Calculated properties

Within DFT-HSE06, the (Na_Zn–Ag_Zn) defect complex in B4 ZnO (charge -1, spin 1/2, about Cs symmetry, nucleus: Na with 4 O at 2.17 to 2.25 Å, part of the defect, 2.96 Å from the atom with the most spin) (remark: sensitive to the k-mesh; the isotropic part lacks core polarization) is found to have a principal ²³Na hyperfine coupling constant (smallest in magnitude) of -3.21 MHz, a ²³Na A-tensor eigenvalue with the second-largest absolute value of -3.52 MHz and a ²³Na A-tensor eigenvalue with the largest absolute value of -5.03 MHz.